Computed values

Task: estimate the LDA result for cotunnite-type tin dichloride.
Answer: formation energy -1.19 eV per atom
Experimentally, SnCl2 (Pnma) has a formation enthalpy of -325.1 kJ/mol, or -1.123 eV/atom (298 K).